Computed values

1. ZrSn2S5Se in P3m1, #156: r²SCAN+D3(BJ) energy of formation -0.97 eV per atom
2. ordered Ta0.5Nb0.5C in P-6m2, #187: RPA@r²SCAN energy of formation -0.46 eV per atom
3. Fr4K2I5Br in C2/m: r²SCAN+D3(BJ) energy of formation -1.92 eV per atom
4. ScTe in P-6m2, #187: RPA@r²SCAN energy of formation -1.23 eV per atom
5. ZrV2C2 in R-3m, #166: r²SCAN-L energy of formation -0.62 eV per atom
6. Ca2Al2Se5 in Ima2, #46: DFT (r2SCAN) energy of formation -1.48 eV per atom
7. Ca3Sn2PbSe6 in C2/m: DFT (r2SCAN) energy of formation -1.41 eV per atom
8. Li2GeI4 in C2/m: DFT (r2SCAN) energy of formation -1.02 eV per atom
9. ordered Ba0.5Ca0.5As in P-6m2, #187: MS2 (remark: doubtful: it includes the strain energy of another functional's geometry) energy of formation -1.16 eV per atom
10. BeCdZn2Te4 in P-4m2, #115: DFT (PBEsol) energy of formation -0.35 eV per atom
11. CdZn2HgSTe3 in Amm2, #38: PET-OMat-S (machine-learned potential) energy of formation -0.41 eV per atom
12. In2Au4SbBi in Fmmm: PET-MAD-S 1.6 (machine-learned potential) energy of formation -0.07 eV per atom
13. ScHf5 in P-62m, #189: WC (remark: doubtful: it includes the strain energy of another functional's geometry) energy of formation -0.01 eV per atom
14. Mg2ZnGa5 in Cmmm, #65: DFT (r2SCAN) energy of formation -0.03 eV per atom
15. Mg2GaBiO6 in R3, #146: hybrid DFT (HSE06) energy of formation -1.85 eV per atom
16. CsO3 in P21: DFT (r2SCAN) energy of formation -0.59 eV per atom